At the HSE06 level, CrVMoO7 (P-1) shows a calculated largest gap near EF of 3.485 eV, a calculated electronic gap between occupied and empty levels of 3.485 eV and a largest local magnetic moment (spin contribution) of 2.545 Bohr magnetons.